First-principles data

According to r²SCAN, Zr on the Ga site (Zr_Ga) in corundum-type gallium sesquioxide (charge +1) has a distance of the zirconium atom from its nominal lattice position of 0.06 Å.